First-principles data

rev-vdW-DF2 run on a 2-atom Sb cluster on monolayer WS2, lowest form found, unreacted with the surface (remark: the same calculation in r2SCAN+rVV10 missed its lab check; a cluster changed between flat and heaped in this method) finished: binding energy per atom relative to isolated adatoms (positive = bound) = 1.54 eV, adatom detachment energy (one atom, final state an isolated adatom) = 3.09 eV, E_b = (E_slab + n E_atom − E_cluster/slab)/n = 1.83 eV
PBE0-D3(BJ)/SMD//B3LYP-D4 run on wet-chemical oxidation of the Ge-H bond in GeH(GeH3)F-H (cluster model for Ge) with aqueous PAA (peracetic acid), concerted oxidation pathway, an alternative to the lowest one located, 3 additional explicit waters, etchant concentration 1 mol/L (remark: this method missed its lab check; ωB97M-V's barriers for Ge and SiGe are far above those from measured etch rates) finished: ΔG‡(25 °C, largest rise from reactants or any earlier minimum) = 105.9 kJ mol⁻¹
ωB97M-V//ωB97X-D3(BJ) run on gas-phase dissociation InCl(OMe)⁻ → InCl + OCH3⁻ (remark: not checked against measurements) finished: E_diss at 0 K = 2.50 eV
rev-vdW-DF2 on r2SCAN+rVV10 geometries run on organosilicate glass (SiCOH) with 25% of the bridging O atoms replaced by CH2 (Si32C16O48H32 supercell), reaction Si-O + NH3 → Si-NH2 + H-O of one molecule with one Si-O bond, at a typical Si–O–Si linkage of 131°, breaking bond 1.64 Å, target Si bonded to 2 O and 2 C, leaving O to 2 Si (remark: not checked against measurements; the glass is a bond-switching model) finished: energy of the pre-reaction complex relative to the gas-phase molecule and the bare glass = -0.21 eV